We ran PBEsol on ScIr2Ge in I4/mmm and found that its density of states within about 0.4 eV of the Fermi level is 0.258 states/eV per atom, its shear modulus (Hill average) is 78.71 GPa, its Young's modulus (Hill average) is 210.6 GPa, its elastic constant C11 is 280.5 GPa, its elastic constant C12 is 219.1 GPa and its elastic constant C13 is 158.2 GPa.